Simulation summary

DFT-r2SCAN run on NiPdPtAu [P4mm] finished: volume = 14.7 Å³/atom
r2SCAN+U run on CaMg₃₀CoO₃₂ [P4/mmm, no. 123] finished: volume = 9.5 Å³/atom
r2SCAN+U run on Li₄Fe₃TeO₁₂ [P2, no. 3] finished: volume = 9.6 Å³/atom
DFT-r2SCAN run on Sr₂Pt₃In₄ [P-62m, no. 189] finished: volume = 23.7 Å³/atom
DFT-r2SCAN run on Mg6PdZn5 [P2/m] finished: volume = 17.0 Å³/atom
DFT-r2SCAN run on Zr₂Cr₂Si₂C [C2/m, no. 12] finished: volume = 14.4 Å³/atom
r2SCAN+rVV10 run on KUBr6 [C2/m] finished: volume = 36.2 Å³/atom
DFT-r2SCAN run on MgPt₂Al₉ [I4₁/amd, no. 141] finished: volume = 16.6 Å³/atom
DFT-r2SCAN run on BaIrGa₃ [Imma, no. 74] finished: volume = 22.2 Å³/atom
DFT-r2SCAN run on BaAu₆Ge₄ [P1, no. 1] finished: volume = 21.7 Å³/atom
DFT-r2SCAN run on ScPuO₄ [R-3m, no. 166] finished: volume = 11.6 Å³/atom
r2SCAN+rVV10 run on C₈H₆F₈N₄O₈ [P2₁/c, no. 14] finished: volume = 9.9 Å³/atom